First-principles data

r2SCAN meta-GGA run on orthorhombic LiCaGe2 [Pnma] finished: Ca quadrupolar coupling constant CQ (absolute value) = 1.75 MHz, highest pure quadrupole resonance frequency of calcium = 0.336 MHz
r2SCAN+rVV10 run on triclinic C16H12O [P-1] finished: E_above_hull = 192 meV per atom, atomisation energy per atom = 5.35 eV atom⁻¹, crystallographic density Dx = 1.38 g cm⁻³
r2SCAN meta-GGA run on orthorhombic Sr6InAl2 [Immm] finished: saturation magnetisation μ_0M_s = 0.019 T, spin polarization P at the Fermi energy = 18 %
r2SCAN meta-GGA run on orthorhombic Sr3Pd4As4 [Immm] finished: real part of the dielectric function at 633 nm = 0.45, imaginary part of the relative permittivity at 633 nm = 8.8
r2SCAN+rVV10 run on monoclinic Ca2HfZrSb4 [P2/m] (remark: metallic, and in good metals electrons carry most of the heat) finished: B/G ratio = 1.72, longitudinal acoustic velocity = 4.17 km/s, sound velocity vT (shear mode) = 2.39 km/s, Debye sound velocity vD = 2.65 km/s, θD = 261 K, κ_min = 0.54 W/(m K)
r2SCAN meta-GGA run on triclinic Li7Nb12O24 [P-1] finished: single-crystal elastic constant C44 = 27.9 GPa, single-crystal elastic constant C55 = 29.0 GPa, single-crystal elastic constant C66 = 136 GPa, single-crystal elastic constant C14 = 0.0 GPa, single-crystal elastic constant C15 = 2.8 GPa, single-crystal elastic constant C16 = 0.0 GPa
r2SCAN meta-GGA run on monoclinic calcium gallogermanate [C2] finished: effective mass of electrons = 0.40 m0
r2SCAN meta-GGA run on monoclinic Ba2Sr8Ir [C2/m] finished: nearest-neighbour Sr–Ir distance = 2.94 Å, nearest-neighbour Ba–Ir distance = 2.95 Å, smallest strontium–strontium separation d_min = 4.16 Å
HSE06 hybrid DFT run on CsK2Sc(PO4)2 [P-3m1] finished: computed band-gap energy = 6.15 eV
r2SCAN meta-GGA run on orthorhombic HfNiRuZn [Pmmm] finished: computed energy gap including spin-orbit interaction = 0.00 eV
r2SCAN meta-GGA run on hexagonal KAs4O6(N3) [P6/mmm] finished: occupation n_2p per O atom = 4.8, occupied O 2p band centre relative to the VBM = -4.12 eV, occupation n_2p per N atom = 3.2, occupied N 2p band centre relative to the VBM = -4.24 eV
r2SCAN+rVV10 run on orthorhombic antimony selenobromide [Pnma] finished: formation energy = -0.48 eV atom⁻¹